DFT results

formula & space group & method & result \\
\hline
strontium hexafluorozirconate & R$\bar{3}$m, No. 166 & r2SCAN shifted to the HSE06 gap & photon energy hν at the 1 per micron onset of direct absorption 8.81 eV; calculated E$_{onset}$ − E$_{g}$ 0.20 eV; photon energy hν at the 10 per micron onset of direct absorption 8.93 eV; direct-transition absorption coefficient α(589 nm) 0.00 per μm; ideal solar cell efficiency for a 0.5 μm thick absorber with direct absorption only 0.0 % \\
barium iron oxide Ba$_{3}$Fe$_{2}$O$_{6}$ & I4/mmm, No. 139 & r2SCAN+U & 11 component of the elastic stiffness tensor in Voigt notation 159 GPa; 12 component of the elastic stiffness tensor in Voigt notation 110 GPa; 13 component of the elastic stiffness tensor in Voigt notation 59.5 GPa; 33 component of the elastic stiffness tensor in Voigt notation 174 GPa; 44 component of the elastic stiffness tensor in Voigt notation 44.0 GPa; 66 component of the elastic stiffness tensor in Voigt notation 94.0 GPa \\